According to RPBE//rev-vdW-DF2, bond scission in SiBrCl* yielding SiCl* + Br* on hexagonal MoSi$_{2}$(10-11) terminated by Si atoms (remark: the surface itself rearranges) has a barrier height from the adsorbed reactant to the transition state of 0.37 eV.

At the r2SCAN+rVV10//rev-vdW-DF2 level, the reaction MoCpCl* → MoCl* + (Cp)* on Mo(110) (remark: the same calculation in rev-vdW-DF2 missed its lab check) shows a barrier height from the adsorbed reactant to the transition state of 0.48 eV.

According to r2SCAN+rVV10//rev-vdW-DF2, the reaction Rh(CH2CHCH2)3* → Rh(CH2CHCH2)2(CH2CHCH)* + H* on Rh(111) precovered with 12.7 H per nm² (1.57 nm² cell) (remark: the same calculation in rev-vdW-DF2 missed its lab check on clean surfaces' barriers; the slab's lower magnetic state isn't used) has a barrier height from the adsorbed reactant to the transition state of 0.64 eV and an E$_{TS}$(covered) − E$_{TS}$(clean), both relative to the gas phase of 0.20 eV.

At the r2SCAN+rVV10//rev-vdW-DF2 level, the formation of Ir* and F* from IrF* on the Ir(111) surface with O preadsorbed at an areal density of 7.8 nm⁻² (1.03 nm² cell) (remark: the same calculation in rev-vdW-DF2 missed its lab check on clean surfaces' barriers; the barrier may be too high, as the path starts above the reactants' lowest state) shows a barrier height from the adsorbed reactant to the transition state of 1.01 eV, a reverse barrier referenced to the products adsorbed separately of 0.74 eV and an E$_{TS}$(covered) − E$_{TS}$(clean), both relative to the gas phase of 0.66 eV.

According to RPBE//rev-vdW-DF2, SiI$_{2}$OCH(CH$_{3}$)$_{2}$(a) → CH$_{3}$CH(CH$_{3}$)O(a) + SiI$_{2}$(a) on the Si-terminated (111) surface of TiSi$_{2}$ with the C54 structure has a barrier height from the adsorbed reactant to the transition state of 0.40 eV.

According to rev-vdW-DF2, the formation of CHCHCHCHCH(ad) from an adsorbed Cp ligand on (10-11)-oriented ruthenium (remark: this method missed its lab check) has a barrier height from the adsorbed reactant to the transition state of 0.56 eV.

At the RPBE//rev-vdW-DF2 level, Mo(NH$_{3}$)F$_{4}$* → Mo(NH$_{3}$)F$_{3}$* + F* on the Mo/N-terminated β-Mo$_{2}$N(001) surface shows a barrier height from the adsorbed reactant to the transition state of 1.05 eV.

According to RPBE//rev-vdW-DF2, *AlH$_{3}$Cl → *AlH$_{3}$ + *Cl on Al$_{3}$Ta(110) (Al-terminated) has a barrier height from the adsorbed reactant to the transition state of 0.12 eV.

According to rev-vdW-DF2, dissociation of adsorbed C$_{2}$H$_{6}$ into C$_{2}$H$_{5}$* and H* on Si-terminated t-WSi$_{2}$(112) (tetragonal) (remark: this method missed its lab check) has a barrier height from the adsorbed reactant to the transition state of 1.31 eV and a transition-state level on the energy profile, with the gas-phase reactant as zero of 1.07 eV.

At the r2SCAN+rVV10//rev-vdW-DF2 level, the acac* → CH$_{3}$C(O)CC(CH$_{3}$)O* + H* reaction on aluminum/rhodium-terminated RhAl(110) (acac: acetylacetonate) (remark: the same calculation in rev-vdW-DF2 missed its lab check) shows a barrier height from the adsorbed reactant to the transition state of 0.50 eV.

According to RPBE//rev-vdW-DF2, the elementary step CH$_{2}$C(CH)CH$_{2}$* → CH$_{2}$C(CH)CH* + H* on the Ru/Si-terminated (110) surface of RuSi in the CsCl structure type has a barrier height from the adsorbed reactant to the transition state of 1.08 eV.

According to rev-vdW-DF2, the surface reaction cyclo[CH$_{2}$CH$_{2}$CH$_{2}$CHCH]* → cyclo[CH$_{2}$CH$_{2}$CHCHCH]* + H* over the Si-terminated (111) plane of NiSi$_{2}$ (remark: this method missed its lab check) has a barrier height from the adsorbed reactant to the transition state of 1.02 eV and a transition-state level on the energy profile, with the gas-phase reactant as zero of -0.21 eV.